Simulation summary

addition reaction MoO$_2$Cl$_2$ + HCHO → Mo(HCOO)(OH)Cl$_2$ in the gas phase / ωB97X-D3(BJ) / r(H···C) in the product (cleaved bond): 3.48 angstrom / residual H···C Mayer bond order in the product after cleavage of that bond: 0.00 / new H–O bond length in the product: 0.97 angstrom / H-O Mayer BO (bond formed, product): 0.94 / new C–O bond length in the product: 1.29 angstrom / C-O Mayer BO (bond formed, product): 1.26
addition reaction RuO$_4$ + HCHO → RuO$_2$(HCOO)(OH) in the gas phase / ωB97X-D3(BJ) / r(H···C) in the product (cleaved bond): 3.58 angstrom / residual H···C Mayer bond order in the product after cleavage of that bond: 0.00 / new H–O bond length in the product: 0.97 angstrom / H-O Mayer BO (bond formed, product): 0.94 / new C–O bond length in the product: 1.20 angstrom / C-O Mayer BO (bond formed, product): 1.90
transition state of the gas-phase protolysis Rh(C2H4)2Cp + HCl → Rh(C2H4)2Cl + CpH, on the singlet surface / ωB97X-D3(BJ) / d(H–C) of the forming bond: 1.23 angstrom / H–C Mayer bond order (forming bond): 0.62
prereaction complex for gas-phase formation of Al(HCOO)(CH$_3$)$_2$ and CH$_4$ from Al(CH$_3$)$_3$ and HCOOH by protonolysis, spin singlet / ωB97X-D3(BJ) / separation of the hydrogen and carbon atoms between which the reaction forms a bond: 1.92 angstrom / MBO(H–C) for the bond formed during the reaction: 0.14
an intermediate of the gas-phase silylation Ir(MeCp)(cod) + SiH4 → Ir(SiH3)(cod) + MeCpH, singlet, whose only reacting bonds are the old Ir-C and the new Ir-Si; MeCpH: 1-methylcyclopentadiene, cod: 1,5-cyclooctadiene / ωB97X-D3(BJ) / separation of the hydrogen and carbon atoms between which the reaction forms a bond: 2.59 angstrom / MBO(H–C) for the bond formed during the reaction: 0.00
the transition state of the gas-phase addition MoO2F2 + HCHO → Mo(HCOO)(OH)F2, singlet path, step 2 of 2 / ωB97X-D3(BJ) / H–C separation for the bond that undergoes scission in the reaction: 1.46 angstrom / MBO(H–C) for the bond broken during the reaction: 0.49 / separation of the hydrogen and oxygen atoms between which the reaction forms a bond: 1.33 angstrom / MBO(H–O) for the bond formed during the reaction: 0.43 / separation of the carbon and oxygen atoms between which the reaction forms a bond: 1.33 angstrom / MBO(C–O) for the bond formed during the reaction: 1.04
transition state of the gas-phase protolysis Rh(MeCp)(chd) + HCl → Rh(chd)Cl + MeCpH, singlet path; MeCpH: 1-methylcyclopentadiene, chd: 1,3-cyclohexadiene / ωB97X-D3(BJ) / d(H–C) of the forming bond: 1.21 angstrom / H–C Mayer bond order (forming bond): 0.65
reactant complex of the gas-phase reaction Al(CH3CH(CH3)O)(CH3)2 + Si(OH)(OSiH3)3 → Al(OSi(OSiH3)3)(CH3CH(CH3)O)(CH3) + CH4, singlet; second reactant: a molecular model of a lone silanol; surface modeled: silica / ωB97X-D3(BJ) / separation of the hydrogen and carbon atoms between which the reaction forms a bond: 3.30 angstrom / MBO(H–C) for the bond formed during the reaction: 0.00
the transition state of the gas-phase reaction Hf(CH3)2Cp2 + C6H5OH → Hf(OC6H5)(CH3)2Cp + CpH, singlet path; second reactant: a molecular model of a phenolic hydroxyl; surface modeled: an oxidised carbon mask, or a resist / ωB97X-D3(BJ) / d(H–C) of the forming bond: 1.40 angstrom / H–C Mayer bond order (forming bond): 0.47
product complex of the gas-phase protolysis MoCp(CO)2(NO) + CH3OH → Mo(CH3O)(CO)2(NO) + CpH, spin singlet / ωB97X-D3(BJ) / separation of the hydrogen and carbon atoms between which the reaction forms a bond: 1.11 angstrom / MBO(H–C) for the bond formed during the reaction: 0.91
the transition state of the gas-phase protolysis Ir(CH2CHCH2)(CO)3 + CH3OH → Ir(CH3O)(CO)3 + CH3CHCH2, singlet path / ωB97X-D3(BJ) / d(H–C) of the forming bond: 1.42 angstrom / H–C Mayer bond order (forming bond): 0.51
transition state of the gas-phase protolysis Rh(cod)Cp + HCl → Rh(cod)Cl + CpH, singlet path; cod: 1,5-cyclooctadiene / ωB97X-D3(BJ) / d(H–C) of the forming bond: 1.22 angstrom / H–C Mayer bond order (forming bond): 0.64
the gas-phase reaction CH3C(O)OH + Si(CH3)(OSiH3)3 → CH4 + Si(OSiH3)3(OC(O)(CH3)), second reactant: a molecular model of a methyl; surface modeled: a low-k organosilicate / ωB97X-D3(BJ) / d(H–C) of the new bond in the first product: 1.10 angstrom / Mayer bond index for the H-C bond formed in the first product: 1.00 / Si-O distance (new bond, second product): 1.68 angstrom / Mayer bond order of the second product's new silicon–oxygen bond: 1.11 / Hirshfeld net atomic charge on the silicon atom at the site of reaction in the second product: 0.62 e
transition state of the gas-phase reaction HfCpCl3 + SiF(OH)(OSiH3)2 → Hf(OSiF(OSiH3)2)Cl3 + CpH, singlet path; second reactant: a molecular model of a silanol beside a fluoride; surface modeled: silica / ωB97X-D3(BJ) (remark: another of the model's groups binds in the highest saddle, which may lie too low) / d(H–C) of the forming bond: 1.41 angstrom / H–C Mayer bond order (forming bond): 0.46
gas-phase transition state en route from WO$_2$Cl$_2$ and CH$_4$ to the addition product W(CH$_3$O)(OH)Cl$_2$, on the singlet surface / ωB97X-D3(BJ) / H···C separation in the bond undergoing cleavage: 1.74 angstrom / breaking-bond H-C MBO: 0.25 / d(H–O) of the forming bond: 1.03 angstrom / H–O Mayer bond order (forming bond): 0.78 / d(C–O) of the forming bond: 1.90 angstrom / C–O Mayer bond order (forming bond): 0.49
the transition state of the gas-phase addition MoO2Cl2 + HCHO → Mo(HCOO)(OH)Cl2, triplet path, step 1 of 2 / ωB97X-D3(BJ) / H–C separation for the bond that undergoes scission in the reaction: 1.10 angstrom / MBO(H–C) for the bond broken during the reaction: 0.93 / separation of the hydrogen and oxygen atoms between which the reaction forms a bond: 2.96 angstrom / MBO(H–O) for the bond formed during the reaction: 0.00 / separation of the carbon and oxygen atoms between which the reaction forms a bond: 2.01 angstrom / MBO(C–O) for the bond formed during the reaction: 0.28
the transition state of the gas-phase reaction Al(CH3)3 + cyclo[NHSiH2NHSiH2] → Al(cyclo[NSiH2NHSiH2])(CH3)2 + CH4, singlet path; second reactant: a molecular model of a silazane ring of two Si; surface modeled: silicon nitride / ωB97X-D3(BJ) / d(H–C) of the forming bond: 1.48 angstrom / H–C Mayer bond order (forming bond): 0.42
the reactant complex of the gas-phase reaction Al(CH3)3 + Si(OH)(CH3)(OSiH3)2 → Al(OSi(CH3)(OSiH3)2)(CH3)2 + CH4, singlet; second reactant: a molecular model of a silanol beside a methyl; surface modeled: a low-k organosilicate / ωB97X-D3(BJ) / separation of the hydrogen and carbon atoms between which the reaction forms a bond: 2.85 angstrom / MBO(H–C) for the bond formed during the reaction: 0.00
gas-phase TS for protolytic formation of Al(CH$_3$)Cl$_2$ from Al(CH$_3$)$_2$Cl and HCl with release of CH$_4$, on the singlet surface / ωB97X-D3(BJ) / d(H–C) of the forming bond: 1.65 angstrom / H–C Mayer bond order (forming bond): 0.20
transition state of the gas-phase reaction Ru(EtCp)(dmpd) + Si(NH2)4 → Ru(NHSi(NH2)3)(dmpd) + EtCpH, singlet path; second reactant: a molecular model of an amino group; surface modeled: silicon nitride; EtCpH: 1-ethylcyclopentadiene, dmpd: 2,4-dimethylpentadienyl / ωB97X-D3(BJ) (remark: another of the model's groups binds in the highest saddle, which may lie too low) / d(H–C) of the forming bond: 1.31 angstrom / H–C Mayer bond order (forming bond): 0.58
the transition state of the gas-phase protolysis Ru(dmpd)2 + HCl → Ru(dmpd)Cl + Hdmpd, singlet path, step 1 of 2; Hdmpd: 2,4-dimethyl-1,3-pentadiene, dmpd: 2,4-dimethylpentadienyl / ωB97X-D3(BJ) / separation of the hydrogen and carbon atoms between which the reaction forms a bond: 1.41 angstrom / MBO(H–C) for the bond formed during the reaction: 0.38
the transition state of the gas-phase protolysis MoH2Cp2 + HCOOH → MoH2(HCOO)Cp + CpH, triplet path / ωB97X-D3(BJ) / d(H–C) of the forming bond: 1.41 angstrom / H–C Mayer bond order (forming bond): 0.44
product complex of the gas-phase protolysis Rh(C2H4)2Cp + HI → Rh(C2H4)2I + CpH, spin singlet / ωB97X-D3(BJ) / separation of the hydrogen and carbon atoms between which the reaction forms a bond: 1.09 angstrom / MBO(H–C) for the bond formed during the reaction: 0.95
transition state of the gas-phase reaction Al(CH3CH(CH3)O)(CH3)2 + Si(OOH)(OSiH3)3 → Al(OOSi(OSiH3)3)(CH3CH(CH3)O)(CH3) + CH4, singlet path; second reactant: a molecular model of a hydroperoxide; surface modeled: silica / ωB97X-D3(BJ) (remark: another of the model's groups binds in the highest saddle, which may lie too low) / d(H–C) of the forming bond: 1.41 angstrom / H–C Mayer bond order (forming bond): 0.44
transition state of the gas-phase silylation Ru(dmpd)2 + SiH4 → Ru(SiH3)(dmpd) + Hdmpd, singlet path; Hdmpd: 2,4-dimethyl-1,3-pentadiene, dmpd: 2,4-dimethylpentadienyl / ωB97X-D3(BJ) / d(H–C) of the forming bond: 1.57 angstrom / H–C Mayer bond order (forming bond): 0.29
gas-phase TS for protolytic formation of Pt(CH$_3$)Cl(CO)$_2$ from Pt(CH$_3$)$_2$(CO)$_2$ and HCl with release of CH$_4$, on the singlet surface / ωB97X-D3(BJ) / d(H–C) of the forming bond: 1.34 angstrom / H–C Mayer bond order (forming bond): 0.41
the transition state of the gas-phase reaction Hf(CH3)2Cp2 + Si(OH)(NH2)3 → Hf(OSi(NH2)3)(CH3)2Cp + CpH, singlet path; second reactant: a molecular model of a silanol on nitride; surface modeled: silicon nitride / ωB97X-D3(BJ) / d(H–C) of the forming bond: 1.39 angstrom / H–C Mayer bond order (forming bond): 0.50
entrance-channel complex of the gas-phase MoO$_2$Br$_2$ + HCHO → Mo(HCOO)(OH)Br$_2$ addition, spin singlet / ωB97X-D3(BJ) / H–C separation for the bond that undergoes scission in the reaction: 1.11 angstrom / MBO(H–C) for the bond broken during the reaction: 0.93 / separation of the hydrogen and oxygen atoms between which the reaction forms a bond: 2.43 angstrom / MBO(H–O) for the bond formed during the reaction: 0.00 / separation of the carbon and oxygen atoms between which the reaction forms a bond: 4.98 angstrom / MBO(C–O) for the bond formed during the reaction: 0.00
transition state of the gas-phase reaction Hf(CH3)2Cp2 + SiH(OSiH3)3 → Hf(Si(OSiH3)3)(CH3)Cp2 + CH4, singlet path; second reactant: a molecular model of a hydride; surface modeled: silica / ωB97X-D3(BJ) / d(H–C) of the forming bond: 1.50 angstrom / H–C Mayer bond order (forming bond): 0.32
transition state of the gas-phase reaction HfCpCl3 + cyclo[NHSiH2NHSiH2] → Hf(cyclo[NSiH2NHSiH2])Cl3 + CpH, singlet path; second reactant: a molecular model of a silazane ring of two Si; surface modeled: silicon nitride / ωB97X-D3(BJ) / d(H–C) of the forming bond: 1.33 angstrom / H–C Mayer bond order (forming bond): 0.57
gas-phase reaction HfCpCl3 + HOSiH2OSiH2OH → Hf(OSiH2OSiH2OH)Cl3 + CpH, second reactant: a molecular model of a pair of neighbouring silanols; surface modeled: silica / ωB97X-D3(BJ) / H-C distance (new bond, second product): 1.11 angstrom / Mayer bond order of the second product's new hydrogen–carbon bond: 0.92
the transition state of the gas-phase reaction Ru(C2H5)Cp(CO)2 + Si(OH)(CH3)(OSiH3)2 → Ru(OSi(CH3)(OSiH3)2)Cp(CO)2 + C2H6, singlet path; second reactant: a molecular model of a silanol beside a methyl; surface modeled: a low-k organosilicate / ωB97X-D3(BJ) / d(H–C) of the forming bond: 1.48 angstrom / H–C Mayer bond order (forming bond): 0.40